Calculated properties

r2SCAN meta-GGA predicts that TbAu₂Si₂ (I4/mmm) has a real part of the dielectric function at 633 nm of 4.5 and an optical dielectric constant (imaginary part, 633 nm) of 16.
r2SCAN meta-GGA predicts that orthorhombic HfZr$_2$Ir$_2$CuAl$_3$ (Amm2) has a real part of the dielectric function at 633 nm of -0.52 and an optical dielectric constant (imaginary part, 633 nm) of 24.
r2SCAN meta-GGA predicts that orthorhombic ordered Cu$_3$Sn$_{0.5}$Ge$_{0.5}$ (Pmm2) has a real part of the dielectric function at 633 nm of 0.55 and an optical dielectric constant (imaginary part, 633 nm) of 17.
r2SCAN meta-GGA gives Sc4Ge3 (I-43d) a real part of the dielectric function at 633 nm of 4.8 and an optical dielectric constant (imaginary part, 633 nm) of 18.
r2SCAN meta-GGA gives tetragonal Ag$_2$Zn$_5$Ga (I4mm) a real part of the dielectric function at 633 nm of -31 and an optical dielectric constant (imaginary part, 633 nm) of 24.
r2SCAN meta-GGA predicts that tetragonal Hf$_2$CoIr (P4/mmm) has a real part of the dielectric function at 633 nm of 3.0 and an optical dielectric constant (imaginary part, 633 nm) of 15.
r2SCAN meta-GGA predicts that Sm (Fm-3m) has a real part of the dielectric function at 633 nm of -7.9 and an optical dielectric constant (imaginary part, 633 nm) of 18.
r2SCAN meta-GGA gives hexagonal TiMnB$_4$ (P6/mmm) a real part of the dielectric function at 633 nm of 0.75 and an optical dielectric constant (imaginary part, 633 nm) of 22.
r2SCAN meta-GGA predicts that monoclinic Mg$_2$PdSn$_2$ (C2/m) has a real part of the dielectric function at 633 nm of 1.5 and an optical dielectric constant (imaginary part, 633 nm) of 23.
r2SCAN meta-GGA predicts that hexagonal NdNiP (P6$_3$/mmc) has a real part of the dielectric function at 633 nm of 1.3 and an optical dielectric constant (imaginary part, 633 nm) of 11.
r2SCAN meta-GGA gives cubic TmS (Fm-3m) a real part of the dielectric function at 633 nm of -9.3 and an optical dielectric constant (imaginary part, 633 nm) of 2.0.
r2SCAN meta-GGA gives cubic CaB$_6$ (Pm-3m) a real part of the dielectric function at 633 nm of 10 and an optical dielectric constant (imaginary part, 633 nm) of 0.10.